DFT results

* the reaction acac* + CH3OH* → Hacac* + CH3O* on Mo(110), Hacac: acetylacetone (enol), acac: acetylacetonate: rev-vdW-DF2 (remark: this method missed its lab check; a lower minimum lies just before the saddle) ΔE‡ from the separately adsorbed reactants 0.16 eV
* RuCl₂(CO)₃_ads + SiH₃_ads → RuCl(CO)₃_ads + SiH₃Cl_ads over Ru(0001): r2SCAN+rVV10//rev-vdW-DF2 (remark: the same calculation in rev-vdW-DF2 missed its lab check; only an estimate, as no saddle converged; a reactant or product has no intact minimum) ΔE‡ from the separately adsorbed reactants 0.95 eV